amorphous In-Ga-Zn-O (In:Ga:Zn = 2:1:3), Zn atom (bonded to 4 O; to 5 O without the defect; 2.57 Å from the defect) at an O vacancy (charge +2; the missing O was bonded to 1 In and 3 Zn; nearest metals Zn at 1.9 Å, Zn at 2.1 Å, In at 2.5 Å, Zn at 2.6 Å and Zn at 3.1 Å) by DFT-r2SCAN (remark: such values missed their lab check; a learned potential made the glass) => ⁶⁷Zn quadrupolar coupling constant C_Q 18.5 MHz, quadrupole asymmetry parameter η 0.77
gallium zinc oxide (amorphous, 1 Ga per 1 Zn), Zn atom (bonded to 4 O at 1.91 to 2.11 Å), defect-free, quenched sample 5 by r2SCAN with semicore states (remark: such values missed their lab check; a learned potential made the glass) => ⁶⁷Zn quadrupolar coupling constant C_Q 34.7 MHz